DFT results

With a learned potential, on a structure that the potential relaxed and DFT didn't, we obtain for MgAl₂As₂Te₂Se₂ [P3̄m1, no. 164] a volume of the MLFF-optimized structure without DFT optimization of 25.79 Å^3/atom, a formation energy from a machine-learning potential on its own relaxed structure without DFT relaxation of -0.701 eV atom⁻¹ and a MLIP energy above competing phases (MLIP-relaxed structure, no DFT relaxation) of 56 meV atom⁻¹.